hexagonal silicon carbide (space group P6_3mc, no. 186), W on the Si sublattice at the C-terminated core of the Frank partial dislocation of vacancy character, polytype 4H, Burgers vector b = 1/4[0001], line sense ⟨11-20⟩, fault lying in (0001), best core structure located, defects 12.3 Å apart along the core by r²SCAN -> dNN(W), bulk, q = +1 1.98 Å, net charge on the tungsten atom from Löwdin population analysis, for the bulk defect with total charge +1 1.18 e, Hirshfeld-projected atomic moment of tungsten in the bulk for defect charge +1 0.67 μB
cubic silicon (space group Fd-3m, no. 227), interstitial W at a vacancy Frank partial dislocation, Burgers vector 1/3⟨111⟩, line along ⟨110⟩, fault plane (111), core structure: 5/7 ring, with every atom fourfold, one defect per 15.4 Å of line by r²SCAN -> W nearest-neighbour distance at the dislocation core (q = 0) 2.31 Å, net atomic charge of W at the dislocation core from Löwdin population analysis, charge state 0 0.16 e, distance from the dislocation core center to the most stable site, q = 0 0.8 Å, excess Voronoi volume, in the undecorated dislocation core, of the lowest-energy site for defect charge 0 0.5 %